Computed values

With optB88-vdW//r2SCAN+rVV10, we obtain for the reaction C4H12NSi* + H2 → C4H13NSi + H* at a full inhibitor layer of bis(dimethylamino)dimethylsilane (bound by SiMe2(NMe2)2 + H* → SiC4H12N* + C2H7N; 0.7 per nm²) on methyl-functionalized amorphous SiO2 (model of SiOCH) with 2.8 Si-CH3/nm² and 1.4 OH/nm² (simulation cell cross-section 1.45 nm²) (remark: r2SCAN+rVV10 missed its lab check on layers' densities and losses; one patch of a glass that a learned potential made; the slab may have a lower form) an activation barrier relative to the adsorbed state of 2.56 eV, a ΔE‡ relative to the separated reactants of 2.48 eV, a reaction energy from the separated reactants to the adsorbed products of 1.07 eV, a reaction energy between isolated reactants and isolated products of 1.80 eV and a by-product desorption energy of 0.73 eV.